Ru₂NiSr₆O₁₂ in C2/m was studied in r²SCAN+U, where its bandgap pressure coefficient α_P equals -20.7 meV/GPa, its computed volumetric deformation potential of the energy gap equals 2.62 eV, its d ln M/d ln V equals 0.22 and its bulk modulus B equals 126 GPa.
Within r²SCAN+rVV10, C₁₇H₂₀N₂ in P2₁ is found to have an n-type DOS effective mass of 15 m0, a 300 K effective density of conduction-band states N_C of 1.5e+21 cm⁻³, a CB1–CB2 separation of 0.00 eV, a m_h* of 20 m0, an effective hole mass for density of states calculations of 10 m0 and an effective density of states for holes at T = 300 K of 8.2e+20 cm⁻³.
ordered CdTe₀.₂S₀.₈ in R3m was studied in r²SCAN+rVV10, where its average Bader charge of Cd equals 0.87 e, its average Bader charge of Te equals -0.60 e and its average Bader charge of S equals -0.93 e.
PaH₂Te in Pmmn was studied in r²SCAN, where its occupied Te 5s band center relative to the Fermi level equals -11.79 eV, its Te 5p PDOS per atom integrated over occupied states equals 4.1 and its occupied Te 5p band center relative to the Fermi level equals -3.23 eV.
Within r²SCAN+rVV10, PuZnRbTe₃ in Cmcm is found to have a nearest-neighbour bond length d(Zn–Te) of 2.63 Å, a nearest-neighbour bond length d(Pu–Te) of 3.13 Å and a nearest-neighbour bond length d(Rb–Te) of 3.65 Å.
Within r²SCAN, TiSc₃C₂S₂ in P3m1 is found to have a resistivity–mean free path product along the worst axis of 199 ×10⁻¹⁶ Ω m².
Within r²SCAN, Pt₆CrW in P4/mmm is found to have a DOS at E_F with SOC of 0.63 per eV per atom and a SOC-corrected cohesive energy of 5.52 eV per atom.
Within r²SCAN+rVV10, C₉H₁₃EuN₄O₉ in P-1 is found to have an enthalpy of formation of -0.8 eV per atom.
ZnRuHf₂ in P4/mmm was studied in r²SCAN, where its DOS at E_F with SOC equals 0.29 per eV per atom and its SOC-corrected cohesive energy equals 5.40 eV per atom.
Within r²SCAN, Ag7Zn2GaSn2 in Cmmm is found to have a hyperbolic bandwidth of 0.00 eV and an interband ε_2 averaged over 800–2500 nm of 51.
Within r²SCAN+rVV10, the 119Sn Mössbauer parameters of SnY₆Te₅ in C2/m is found to have a Sn isomer shift δ (vs. CaSnO₃ or SnO₂) of 1.83 mm/s, a QS(Sn) of 0.02 mm/s, a Sn-site V_zz of -0.19 ×10²¹ V/m² and a (V_xx − V_yy)/V_zz at the Sn site of 0.50.
Within r²SCAN+rVV10, BiTlBa in P3m1 is found to have a hole eff. mass (ab plane) of 0.39 m0 and a hole eff. mass (c direction) of 0.32 m0.